PbZr2O6(100) surface (space group Pbca, no. 61) by r²SCAN => ΔE_H* (anion site) -1.66 eV
CuAl3Si2O10 (space group Pca21), (001) surface, on: anion by r²SCAN => ΔE_H* (anion site) -2.03 eV
MnTiO4(100) surface (space group P2_1/m, no. 11), on: anion by r²SCAN+U => ΔE_H* (anion site) -0.92 eV
GaTi3O8(100) surface (space group P-1, no. 2), on: anion by r²SCAN+U => ΔE_H* (anion site) -2.92 eV
Sr5MoO8(010) surface (space group Pnnm, no. 58), on: anion by r²SCAN => ΔE_H* (anion site) -0.61 eV
V9SiO25 (space group P-1), (001) surface, on: anion by r²SCAN+U => ΔE_H* (anion site) -3.12 eV
K3MoO5(110) surface (space group C2/c, no. 15), on: anion by r²SCAN+U => ΔE_H* (anion site) -2.83 eV
Y2CrO6 (space group Pnma), (001) surface by r²SCAN => ΔE_H* (anion site) -0.54 eV
Mg2MoO4 (space group P4122), (110) surface, on: anion by r²SCAN+U => ΔE_H* (anion site) -0.99 eV